| Crystal | Space group | Method | Remark | Result |
|---|---|---|---|---|
| Ag2Cl3Cs | Immm | r2SCAN | - | ρ 4.434 g/cm³; mean nearest-neighbor separation 2.772 Å; cell parameter a 4.500 Å; unit cell dimension b 5.593 Å; c 13.54 Å; ⟨d_NN⟩ (Cs site, 8-fold coordination) 3.590 Å |
| InTa8 | I4/mmm | HSE06 | - | computed E_g 0.00 eV |
| HKRb2Te | P4/mmm | LDA | - | volume per atom 30.5 Å³/atom |
| CsI6RbZn2 | Cm | r2SCAN | doubtful | reciprocal of the direction-averaged inverse hole effective mass 1.598 mₑ |